Computed values

[r2SCAN meta-GGA] Pd₇Al in I4/mmm, No. 139, +0.8% isotropic strain within the (001) plane (remark: doubtful): strain energy per atom = 0.958 meV per atom
[r2SCAN meta-GGA] ordered Sn₀.₁₈₇₅Ge₀.₇₅Si₀.₀₆₂₅ in R3m, No. 160, +1.6% (0001) biaxial strain, out-of-plane dimension fixed: strain energy per atom = 6.083 meV per atom, mean in-plane stress σ_∥ (positive = tensile) = 2.349 GPa
[r2SCAN+rVV10] C₁₀HgMn₂O₁₀ in P1̄, No. 2, +1.5% isotropic strain within the (010) plane: strain energy per atom = 0.436 meV per atom, mean in-plane stress σ_∥ (positive = tensile) = 0.323 GPa
[DFT (PBEsol)] Sr2Ca2SiGe in Imma, -3% biaxial strain in the (001) plane: strain energy per atom = 9.793 meV per atom, mean in-plane stress σ_∥ (positive = tensile) = -1.774 GPa